Cr1 Na4 O8 S1 (Amm2, orthorhombic) | PBEsol (remark: doubtful) | mean electron effective mass: 4.12 m_e
Pt1 S2 Se2 Zr1 (Pm, monoclinic) | LDA (remark: doubtful) | mean electron effective mass: 0.51 m_e
delta-GaSe, ultrathin sheet, 1-layer slab | GLLB-SC | mean electron effective mass: 0.17 m_e
Bi1 Lu1 O8 V2 (I-4, tetragonal) | PBE+U | mean electron effective mass: 2.71 m_e
Al1 Ga1 In1 Sb3 (P1, triclinic) | r2SCAN | mean electron effective mass: 0.07 m_e
Pb1 Se1, ultrathin sheet | optB88-vdW | mean electron effective mass: 0.13 m_e
Ge1 S2 Se2 Sn1 (Cm, monoclinic), ultrathin sheet, 1-layer slab | PBE+D3(BJ) (remark: doubtful: the gap is so narrow that the bands may be inverted) | mean electron effective mass: 0.31 m_e
W2MoS4Se2 (Cm) | LDA | mean electron effective mass: 0.58 m_e
Al2 In1 O6 Y1 (R32, rhombohedral) | PBEsol | mean electron effective mass: 0.33 m_e
Se3 Sr4 Te1 (Pm-3m, cubic) | rSCAN | mean electron effective mass: 0.37 m_e
Al4 In1 P3 Sb2 (Cm, monoclinic) | PBE | mean electron effective mass: 0.41 m_e
W2MoS3Se3 (Cm) | LDA (remark: doubtful) | mean electron effective mass: 0.53 m_e
Ge1 O12 Si4 Sn1 (C222, orthorhombic) | PBEsol | mean electron effective mass: 0.79 m_e
Hf2 S4 Se2 Zr1 (C2/m, monoclinic) | LDA (remark: doubtful) | mean electron effective mass: 0.46 m_e
Bi3SbSeTe5 (Cm), sheet, 2 layers | r²SCAN+D3(BJ) | mean electron effective mass: 0.12 m_e
WSSe (R3m), sheet, 3 layers | PBE+D3(BJ) (remark: doubtful) | mean electron effective mass: 0.68 m_e
O4 Sn3 Zn1 (Pmm2, orthorhombic) | PBE+D3(BJ) | mean electron effective mass: 0.49 m_e
Sc2InAlN4 (C2/m) | PBE (remark: doubtful) | mean electron effective mass: 0.63 m_e
Cd2 Hg1 Mg2 O6 Zn1 (Cm, monoclinic) | r2SCAN | mean electron effective mass: 0.18 m_e
Hf2 S3 Se1 (Cm, monoclinic), ultrathin sheet, 1-layer slab | r²SCAN+rVV10 | mean electron effective mass: 0.41 m_e
Co2 In1 Li3 O6 (C2/m, monoclinic) | PBE+U | mean electron effective mass: 1.91 m_e
Mo1 S2 Se2 W1 (Pm, monoclinic) | LDA | mean electron effective mass: 0.61 m_e
Bi1 Sb1 Sn1 Te4 (R3m, rhombohedral) | PBE (remark: doubtful: the gap is so narrow that the bands may be inverted) | mean electron effective mass: 0.10 m_e
Bi2Sb2S3TeSe2 (Pm) | r²SCAN+D3(BJ) | mean electron effective mass: 0.18 m_e